| compound | case | method | remark | result |
|---|---|---|---|---|
| O vacancy near the interface of SiO2 on Si3N4 (model 2) | 2-coordinated site (all Si) in amorphous SiO$_2$, 2.2 Å away from interface 1 | HISS | one site in one model; a metastable level in HSE06; the same calculation in HSE06 missed its lab check | E$_t$ − E$_v$ (+2/+1), a-Si$_3$N$_4$ 0.90 eV; E$_t$ − E$_v$ (+1/0), a-Si$_3$N$_4$ 0.52 eV |
| interstitial-type H defect near the boundary of non-crystalline Al$_2$O$_3$ on non-crystalline Si$_3$N$_4$ | d = 4.0 Å from interface 2 into a-Si$_3$N$_4$, bonding: 1 N (q = +1), 1 N (q = -1) | DFT-r2SCAN | one site in one model; one charge is only metastable; the H stays a proton, with its electrons on the stack's own atoms; the same calculation in HSE06 missed its lab check | E$_t$ − E$_v$ (+1/0), a-Si$_3$N$_4$ 4.42 eV; E$_t$ − E$_v$ (0/-1), a-Si$_3$N$_4$ -0.12 eV |